{"compound": "KCd(CO₃)F", "space_group": "P-6c2", "method": "r2SCAN meta-GGA", "rms displacement at 298 K (O, c) [Å]": 0.173, "rms displacement at 298 K (O, perpendicular to c) [Å]": 0.114, "rms displacement at 298 K (F, c) [Å]": 0.093, "rms displacement at 298 K (F, perpendicular to c) [Å]": 0.239}